r2SCAN meta-GGA run on Y4C3 (I-43d), at 1.5 GPa finished: theoretical smallest valence-to-conduction band gap at the same k-point = 0.735 eV
r2SCAN meta-GGA run on MgZn₂HgSe₄ (Ama2, #40) finished: formation energy from the elements = -0.84 eV/atom
HSE06 hybrid DFT run on Cu3AsTe4 (I-42m), +3% shear strain between [110] and [001] finished: theoretical band gap = 0.00 eV
HSE06 hybrid DFT run on Y₃Ga₂SnGe (Cm, #8) finished: formation energy from the elements = -0.81 eV/atom